Simulation summary

With r2SCAN on HSE06 geometries, we obtain for Va(Hf) in o-HfO2 in Pca21, No. 29 (charge -1, spin 1/2, about C1 symmetry, nucleus: Hf with 7 O at 1.98 to 2.27 Å, 4.59 Å from the atom with the most spin) (remark: the state is in doubt; the electron may be partly the host's own) a net spin on the atom (in its Voronoi cell) of 0.000 electrons.

Calculations on W(i) in Si (charge +1, spin 1/2, about C3v symmetry, nucleus: W with 10 Si at 2.43 to 2.79 Å, part of the defect and with the most spin) with r2SCAN on HSE06 geometries (remark: sensitive to the k-mesh) yield a net spin on the atom (in its Voronoi cell) of 0.290 electrons.

With PBEsol on HSE06 geometries, we obtain for Ti on Si's site next to a vacancy of Si in 4H-SiC in P63mc (4H polytype, charge -3, spin 1/2, on the hexagonal site of Si and the quasi-cubic site of Si, about C1 symmetry, nucleus: Ti with 4 C at 1.85 to 2.19 Å, part of the defect, 4.32 Å from the atom with the most spin) a net spin on the atom (in its Voronoi cell) of 0.001 electrons.